First-principles data

| crystal | symmetry | case | functional | remark | result |
|---|---|---|---|---|---|
| HZO (HfZrO4) | Pc, No. 7 | W–La defect pair (W_{Hf}–La_{Zr}), polar orthorhombic phase, Hf and Zr in alternate (001) planes, charge 0, spin 1/2, about C1 symmetry, nucleus: Zr with 7 O at 2.03 to 2.26 Å, 3.46 Å from the atom with the most spin | PBEsol on HSE06 geometries | not checked against measurements | quadrupole interaction constant eQV_zz/h for zirconium-91 23.9 MHz |
| Cl-terminated m-HfO2(-111) (9.2 Cl nm⁻²) | - | ligand transfer Cl* + Zn(CH3)2 → CH3* + ZnCl(CH3), which hands CH3 to a top Hf atom (originally bonded to 4 O and 3 Cl), 1.31 nm² supercell | rev-vdW-DF2//r²SCAN+rVV10 | r2SCAN+rVV10 missed its lab check on barriers; a far lower form of the product probably exists; includes the strain of a crowded layer | ETS − E_products(ads) 0.10 eV |
| TS of the protolysis SiHI(CH3)2(g) + HI(g) → SiHI2CH3(g) + CH4(g) | - | S = 0 pathway | ωB97X-D3(BJ) | - | breaking Si–C bond length 2.13 Å; MBO of the breaking Si–C bond 0.59; breaking H–I bond length 2.17 Å; MBO of the breaking H–I bond 0.32; Si-I distance (forming bond) 2.99 Å; MBO of the forming Si–I bond 0.46 |
| slab of GaN with SiO2-covered polar faces | - | N atom (bonded to 4 Ga at 1.93 to 1.95 Å; 3.1 Å from the defect's centre; 1.4 Å into the GaN from the interface at the Ga face (0001) of GaN) at an N vacancy (charge +1; 3.9 Å into the GaN from the interface at the Ga face (0001) of GaN) in a stack | HSE06 ΔSCF | atoms' shifts narrowly missed their lab check; one small model of the interface | N 1s BE shift vs. the same atom without the defect 0.40 eV |
| single Cr atom adsorbed on TiN(111) with a complete O overlayer at the bulk-continuation N sites | - | - | transition-state theory on rev-vdW-DF2 with r²SCAN+rVV10's prefactor | the same calculation in r2SCAN+rVV10 missed its lab check on barriers; an idealized termination | single-path hopping rate in the most favourable direction at 25 °C 8.9e+07 s⁻¹; single-path hopping rate in the most favourable direction at 100 °C 6.8e+08 s⁻¹; single-path hopping rate in the most favourable direction at 250 °C 6.8e+09 s⁻¹; single-path hopping rate in the most favourable direction at 400 °C 2.4e+10 s⁻¹ |
| the aqueous cleavage of the Si-B bond of SiH2(OH)-BH3⁻ (a cluster model of boron-doped silicon) by OH⁻ with N(CH3)4⁺ | - | 3 further explicit waters, etchant at 1 mol/L, its parts already together, direct path with no adduct | r²SCAN-D4/SMD//B3LYP-D4 | this method missed its lab check; the change with temperature is unreliable | log10 of the per-bond transition state theory rate in s⁻¹ at 80 °C with 1 M preformed etchant complex -6.6 |
| HF attack on cluster-modeled low-k organosilicate (Si(CH3)(OH)2-CH3) in water with Si-C bond rupture | - | explicit solvation by 3 extra waters, 1 molar etchant, dissociative channel | ωB97M-V/C-PCM//B3LYP-D4 | this method missed its lab check; the change with temperature is unreliable | per-bond log10 TST rate (rate in s⁻¹) for 1 M etchant at T = 80 °C -13.6 |
| Al3Ir | P63/mmc | free-standing 0.46 nm diameter [10-10] nanowire, 8 atoms per repeat, as Al6Ir2 | RPBE on rescaled r²SCAN geometries | partly reconstructed from the ideal cut | N(EF) 0.936 states/(eV atom) |
| first intermediate in the aqueous cleavage of the Si-N bond of Si(NHSiH3)(NH2)2-NHSiH3 (a cluster model of silicon nitride) by HF2⁻ with NH4⁺ | - | 3 further explicit waters, etchant at 1 mol/L, its parts already together, associative path; at this point: adduct | ωB97M-V/SMD//B3LYP-D4 | - | Si–N(leaving group) Wiberg bond index 0.75; net atomic charge of the silicon centre from intrinsic atomic orbitals 1.75 e; partial charge on the leaving nitrogen from intrinsic atomic orbital analysis -1.18 e; Wiberg index of the Si–F bond just formed 0.45 |
| bare Si(111)-(2×2) with adatoms and rest atoms | - | etch step SF6(g) → 2 F (each on 1 Si) + SF4 (near the surface, with no covalent bond to it), with the surface's Si-Si parted (SF6 breaking its S-F bond), 1.54 nm² supercell | r²SCAN+rVV10 | - | fluorine-sulfur distance in the transition-state geometry, for the bond that breaks 1.84 Å; lower limit of the imaginary vibrational frequency at the transition state 396 cm^-1 |
| CHCCHCHO(ads) → CHCHCCH(ads) + O(ads) on the Pt(111) surface | - | - | harmonic transition-state theory on rev-vdW-DF2 | this method missed its lab check on barriers | 200 °C forward rate constant, log10(k/s⁻¹) -4.0; 300 °C forward rate constant, log10(k/s⁻¹) -1.0; 400 °C forward rate constant, log10(k/s⁻¹) 1.0; log10(k_rev/s⁻¹) at 300 °C, per site at unit coverages 3.4 |
| gold (Au) | Fm-3m, No. 225 | La on Au's site at the coherent twin boundary on (111), relative to the bulk site | PBEsol on rescaled r²SCAN geometries (VASP) | not checked against measurements | site energy ΔE in a hexagonal (ABA) stacking environment, 0.0 Å from the central plane of the planar defect -0.054 eV; segregation energy in a cubic-stacked layer 2.4 Å from the fault centre -0.050 eV |